Within HSE06, GaGeSbO₆ in P4₂nm is found to have a computed bandgap energy of 3.26 eV.